Calculated properties

anatase TiO2 (I41/amd) doped with W on 3.12% of the Ti sites (9.1×10²⁰ cm⁻³), periodic array of neutral dopants, at the undoped r2SCAN lattice, no spin-orbit coupling by TASK on r²SCAN geometries (remark: the same calculation in HSE06 missed its lab check) -> optical effective mass along c (undoped host with as many electrons in rigid bands) 13.3 m_e, optical effective mass perpendicular to c (undoped host with as many electrons in rigid bands) 0.774 m_e
γ-InSe (R3m) with 2 at.% of the Se sublattice occupied by Br (3.4×10^20 cm^-3), bulk layered crystal, periodic array of neutral dopants, site beside 3 In (in its layer's upper half, along z), at the undoped r2SCAN+rVV10 lattice, site symmetry 3m, no spin-orbit coupling by TASK on r²SCAN+rVV10 geometries (remark: the same calculation in HSE06 missed its lab check; another form is close in energy, and other methods may prefer it) -> optical effective mass along c (undoped host with as many electrons in rigid bands) 0.358 m_e, optical effective mass perpendicular to c (undoped host with as many electrons in rigid bands) 0.364 m_e
As-doped Si3Ge (P-4m2, 1.04% of Si sites substituted, 3.8×10²⁰ cm⁻³), ordered alloy, periodic array of neutral dopants, site beside 2 Si and 2 Ge, at the undoped r2SCAN lattice, site symmetry mm2, no spin-orbit coupling by LAK on r²SCAN geometries (remark: the same calculation in HSE06 missed its lab check; another form is close in energy, and other methods may prefer it) -> optical effective mass along c (undoped host with as many electrons in rigid bands) 0.368 m_e, optical effective mass perpendicular to c (undoped host with as many electrons in rigid bands) 0.487 m_e
wurtzite CdS (P6₃mc) containing 1.2×10²¹ cm⁻³ of Al on the Cd site (6.25% substitution), periodic array of neutral dopants, at the undoped r2SCAN+rVV10 lattice, no spin-orbit coupling by DFT-r2SCAN (remark: the same calculation in HSE06 missed its lab check) -> optical effective mass along c (undoped host with as many electrons in rigid bands) 0.487 m_e, optical effective mass perpendicular to c (undoped host with as many electrons in rigid bands) 0.519 m_e
SnO2 (P42/mnm) with I on 1.04% of the O sites (5.7×10²⁰ cm⁻³), periodic array of neutral dopants, at the undoped r2SCAN lattice, site symmetry m, no spin-orbit coupling by LAK on r²SCAN geometries (remark: the same calculation in HSE06 missed its lab check; another form is close in energy, and other methods may prefer it) -> optical effective mass along c (undoped host with as many electrons in rigid bands) 0.309 m_e, optical effective mass perpendicular to c (undoped host with as many electrons in rigid bands) 0.376 m_e
InN (P63mc) with Se on 1.39% of the N sites (4.5×10²⁰ cm⁻³), periodic array of neutral dopants, at the undoped r2SCAN lattice, no spin-orbit coupling by LAK on r²SCAN geometries (remark: the same calculation in HSE06 missed its lab check) -> optical effective mass along c (undoped host with as many electrons in rigid bands) 0.307 m_e, optical effective mass perpendicular to c (undoped host with as many electrons in rigid bands) 0.334 m_e
γ-InSe (R3m) with Si on 3.12% of the In sites (5.3×10²⁰ cm⁻³), bulk layered crystal, periodic array of neutral dopants, site beside 3 Se and 1 In (in its layer's upper half, along z), at the undoped r2SCAN+rVV10 lattice, site symmetry 3m, no spin-orbit coupling by TASK on r²SCAN+rVV10 geometries (remark: the same calculation in HSE06 missed its lab check; another form is close in energy, and other methods may prefer it) -> optical effective mass along c (undoped host with as many electrons in rigid bands) 0.389 m_e, optical effective mass perpendicular to c (undoped host with as many electrons in rigid bands) 0.402 m_e
rutile GeO2 (P42/mnm) with H on 2.08% of the O sites (1.5×10²¹ cm⁻³), periodic array of neutral dopants, at the undoped r2SCAN lattice, no spin-orbit coupling by HSE06 on r²SCAN geometries (remark: this method missed its lab check) -> optical effective mass along c (undoped host with as many electrons in rigid bands) 0.408 m_e, optical effective mass perpendicular to c (undoped host with as many electrons in rigid bands) 0.510 m_e
Zn-doped GaAlAs2 (P-4m2, 6.25% of Al sites substituted, 6.8×10²⁰ cm⁻³), ordered alloy, periodic array of neutral dopants, at the undoped r2SCAN lattice, no spin-orbit coupling by DFT-r2SCAN (remark: the same calculation in HSE06 missed its lab check) -> optical effective mass along c (undoped host with as many holes in rigid bands) 0.482 m_e, optical effective mass perpendicular to c (undoped host with as many holes in rigid bands) 0.485 m_e
iodine-doped P6₃mc ZnO with 1.39% substitution on the oxygen sublattice (5.9×10²⁰ dopant atoms/cm³), periodic array of neutral dopants, at the undoped r2SCAN lattice, no spin-orbit coupling by LAK on r²SCAN geometries (remark: the same calculation in HSE06 missed its lab check) -> optical effective mass along c (undoped host with as many electrons in rigid bands) 0.389 m_e, optical effective mass perpendicular to c (undoped host with as many electrons in rigid bands) 0.403 m_e